First-principles data

amorphous ternary oxide containing gallium and zinc in a mole ratio of 1 to 2, H atom (neighbours Ga at 1.68 Å (which has 3 O), Zn at 1.71 Å (3 O); nearest O at 2.71 and 2.84 Å) at an O vacancy holding one H (charge -1; as H on metal; the missing O was bonded to 2 Ga and 1 Zn; nearest metals Zn at 1.6 Å, Ga at 1.8 Å, Zn at 3.0 Å, Ga at 3.2 Å and Zn at 3.3 Å); r2SCAN (remark: such values missed their lab check, which had only other elements; a learned potential made the glass; metals trap two of the electrons, and in HSE06 such forms are almost never as stable as charge +1); C_Q(²H): 0.080 MHz; EFG asymmetry parameter η: 0.13
hydroxylated (101) face of α-cristobalite SiO2 with 4.9 OH nm⁻² present as single silanols, band of the antisymmetric Si-O stretch of O bonded to two Si (one mode per cell) at the reacting site after the step O-H* + SiPh(OMe)3 → O-SiPh(OMe)2* + MeOH, 1.6 nm² cell; PBEsol (remark: the product may have lower forms); ⟨d⟩ of the stretching bonds: 1.622 angstrom
180° ferroelectric domain wall parallel to (010) in the polar orthorhombic (Pca2_1) phase of HfO2, with the tetragonal pattern reversed and the polar layers in register, which is locally Pbca, strained across the polar axis by -3% along a and 0% along b; HSE06 on r2SCAN+rVV10 geometries (remark: not checked against measurements); domain wall energy per unit area: -45.3 mJ/m²; energy barrier for collective wall migration by one step (O remains in its cation tetrahedron): 423.7 mJ/m²
MoO2Cl2 adsorbed on bare Ge(100), with buckled dimers (p(2×2)), coverage 0.78 per nm², intact; HSE06-D3//r2SCAN+rVV10 (remark: the same calculation in r2SCAN+rVV10 missed its lab check); E_slab+ads − E_slab − E_ads,free: -1.65 eV